Si vacancy with added H near the interface of nitrided SiO2 on 4H-SiC(11-20), 2.2 Å into the 4H-SiC from interface 1 by HISS (remark: one site in one model; the defect moves or rebonds away from this site; includes a wider rearrangement of the stack; the passivant doesn't stay bonded at the defect; its depth differs with its charge; not checked against measurements) -> detachment energy of hydrogen as a free atom, with the charge state staying at +1 2.43 eV